Computed values

[DFT-LDA] orthorhombic Ni-Ag compound Ni5Ag3 (space group Fmmm, No. 69): magnetization M = 0.27 μB/atom
[OFR2] tetragonal barium lanthanum manganese sulfide (BaLaMn2S5) (space group P4/mmm, No. 123), (001) in-plane biaxial strain of +1.5%: magnetization M = 0.99 μB/atom
[TASK] trigonal cobalt platinum germanide (Co6PtGe4) (space group P3m1, No. 156): magnetization M = 0.63 μB/atom
[HISS] hexagonal nickel germanide (Ni7Ge) (space group P-6m2, No. 187), ε_biax = +3.6% in the (0001) plane, all other strains zero: magnetization M = 0.77 μB/atom
[WC] tetragonal yttrium cobalt carbide (YCoC) (space group P42/mmc, No. 131): magnetization M = 0.12 μB/atom
[HSE06 hybrid DFT] monoclinic MnAsS4 (space group C2/m, No. 12), 120° spiral spin structure: magnetization M = 0.00 μB/atom
[HSE06 hybrid DFT] trigonal Co-Pt-Ni compound Co4Pt3Ni3 (space group P3m1, No. 156) (remark: doubtful: the cell isn't fully relaxed): magnetization M = 1.24 μB/atom
[optB86b-vdW] tetragonal Pb2NiO3F (space group P4/nmm, No. 129): magnetization M = 0.03 μB/atom
[DFT (PBEsol)] Ti2Hf2O7 (space group C2/m), on the lattice of Lu2Hf2O7: magnetization M = 0.18 μB/atom
[BEEF-vdW] orthorhombic Ru-Ir-Co compound RuIr2Co (space group Pmmm, No. 47), moments aligned in the same direction (remark: doubtful): magnetization M = 0.34 μB/atom
[WC] tetragonal iron nickel germanide (Fe2Ni9Ge) (space group P4/mmm, No. 123): magnetization M = 0.85 μB/atom
[r2SCAN meta-GGA] hexagonal U-Fe-Sn compound UFeSn (space group P-62m, No. 189) (remark: doubtful): magnetization M = 0.40 μB/atom
[rMS-RPBEl] CeAg3Sb2 (space group P-3m1): magnetization M = 0.17 μB/atom
[DFT (PBEsol)] orthorhombic Ta-Ru-Co-Ni compound Ta2RuCo3Ni2 (space group Cmmm, No. 65): magnetization M = 0.23 μB/atom
[HSE06 hybrid DFT] FeCuAl (space group P4/nmm), spins up-up-down-down: magnetization M = 0.00 μB/atom
[DFT (PBEsol)] tetragonal Co6SiSb (space group P4/mmm, No. 123), uniaxial [001] strain of -0.75%: magnetization M = 0.19 μB/atom
[HSE06 hybrid DFT] orthorhombic copper chromium oxide (CuCrO4) (space group Cmcm, No. 63), uniaxial [100] strain of +0.8%: magnetization M = 0.17 μB/atom
[r2SCAN meta-GGA] MnFe8Ni3 (space group Pmmm), at 7.5 GPa: magnetization M = 2.33 μB/atom
[DFT-LDA] tetragonal Mn-Fe-Co-Pt compound MnFe3Co3Pt (space group P4mm, No. 99), (001) in-plane biaxial strain of -1% (remark: not the ground state; doubtful): magnetization M = 0.49 μB/atom
[r2SCAN meta-GGA] tetragonal Ti-Co-Al compound TiCo4Al3 (space group I4/mmm, No. 139), at 3 GPa: magnetization M = 0.17 μB/atom
[r2SCAN meta-GGA] cubic lutetium copper nitride (LuCu6N8) (space group Fm-3m, No. 225): magnetization M = 0.20 μB/atom
[mTASK] trigonal rubidium cobalt bismuth chloride (RbCoBiCl6) (space group P312, No. 149), ferromagnetically ordered: magnetization M = 0.33 μB/atom
[DFT-LDA] tetragonal LaMnNP (space group P4/nmm, No. 129), ε_biax = +3% in the (001) plane, all other strains zero: magnetization M = 0.08 μB/atom
[r2SCAN meta-GGA] hexagonal gold copper iron oxide (AuCuFe2O4) (space group P-6m2, No. 187), constrained to the AgCuFe2O4 lattice (remark: doubtful: a control may not isolate what it is meant to, or may not be quite as described): magnetization M = 1.23 μB/atom
[r2SCAN meta-GGA] Fe5Al (space group C2/m), spins ferromagnetic: magnetization M = 2.09 μB/atom
[HSE06 hybrid DFT] monoclinic vanadium tin selenide (VSnSe4) (space group C2/m, No. 12): magnetization M = 0.26 μB/atom
[r2SCAN meta-GGA] tetragonal Rh-Ni-Cu compound RhNi3Cu4 (space group I4/mmm, No. 139): magnetization M = 0.27 μB/atom
[DFT-LDA] cubic Ir-Co compound IrCo (space group Pm-3m, No. 221), constrained to the IrAl lattice: magnetization M = 0.99 μB/atom
[PBEsol+SOC] tetragonal uranium nickel antimonide (UNiSb2) (space group P4/nmm, No. 129) (remark: not the ground state): magnetization M = 0.32 μB/atom
[r2SCAN meta-GGA] CrN (space group I4/mmm), -3% uniaxial strain along [100]: magnetization M = 0.00 μB/atom
[DFT-LDA] trigonal hafnium vanadium sulfide (HfVS4) (space group P-3m1, No. 164): magnetization M = 0.15 μB/atom
[DFT-LDA] trigonal VMoS3Se (space group P3m1, No. 156): magnetization M = 0.10 μB/atom